{"formula": "CaMgC2N4(010) slab", "sg": "C2/m", "case": "6.9 Å film", "xc": "PET-OMAD-S (machine-learned potential)", "specific surface energy [J m-2]": 0.61}
{"formula": "AgCuI2", "sg": "P3m1", "case": "(11-20) surface, 4.3 Å film", "xc": "MACE-MPA-0 (machine-learned potential)", "specific surface energy [J m-2]": 0.04}
{"formula": "ilmenite-type ZnSnO3(0001) slab", "sg": "R-3", "case": "9.5 Å film", "xc": "DFT-PBE", "specific surface energy [J m-2]": 0.34}
{"formula": "In3PAsSb(010) slab", "sg": "Cm", "case": "8.9 Å film", "xc": "WC", "remark": "doubtful: it includes the strain energy of another functional's geometry", "specific surface energy [J m-2]": 0.53}
{"formula": "Ti2CN(11-20) slab", "sg": "R-3m", "case": "9.1 Å film", "xc": "DFT-PBE", "specific surface energy [J m-2]": 3.17}
{"formula": "AuCu(11-20) slab", "sg": "P-6m2", "case": "4.3 Å film", "xc": "DFT-r2SCAN", "specific surface energy [J m-2]": 1.18}
{"formula": "RuNiSi2(001) slab", "sg": "P2_1", "case": "13.7 Å film", "xc": "DFT-PBEsol", "specific surface energy [J m-2]": 2.13}
{"formula": "TaNb(110) slab", "sg": "Pm-3m", "case": "11.6 Å film", "xc": "WC", "remark": "doubtful: it includes the strain energy of another functional's geometry", "specific surface energy [J m-2]": 2.42}
{"formula": "Ru2P(111) slab", "sg": "Fm-3m", "case": "6.3 Å film", "xc": "DFT (LDA)", "remark": "doubtful: it includes the strain energy of another functional's geometry", "specific surface energy [J m-2]": 2.26}
{"formula": "Ta2NbCN2", "sg": "Amm2", "case": "(010) surface, 13.8 Å film", "xc": "DFT (LDA)", "remark": "doubtful: it includes the strain energy of another functional's geometry", "specific surface energy [J m-2]": 3.77}
{"formula": "Cu2InAl3(110) slab", "sg": "Fmm2", "case": "8.6 Å film", "xc": "rVV10", "remark": "doubtful: it includes the strain energy of another functional's geometry", "specific surface energy [J m-2]": 0.90}
{"formula": "Al2PAs(11-20) slab", "sg": "R3m", "case": "5.9 Å film", "xc": "rev-vdW-DF2", "remark": "doubtful: it includes the strain energy of another functional's geometry", "specific surface energy [J m-2]": 1.03}